- Zn₆Au₂Cu [Immm, orthorhombic]: r²SCAN absorption cross section per unit volume of a small sphere in water from 400 to 700 nm 18 μm²/μm³, absorption cross section per unit volume of a small sphere in water from 700 to 1350 nm 1.9 μm²/μm³